Computed values

crystal & case & method & remark & isotropic ¹⁸¹Ta hyperfine coupling a [MHz] \\
\hline
baddeleyite-type HfO$_2$ & barium–tantalum complex (Ba$_{Hf}$–Ta$_{Hf}$), charge 0, spin 1/2, about C1 symmetry, nucleus: Ta with 7 O at 1.85 to 2.24 Å, part of the defect, 4.68 Å from the atom with the most spin & HSE06 & transition-metal guests' couplings missed their lab check; this charge is never the stable one; the PAW potential made test molecules' isotropic parts too large; the isotropic part lacks core polarization; in a test radical the isotropic part was over 25% off the all-electron value & -0.67 \\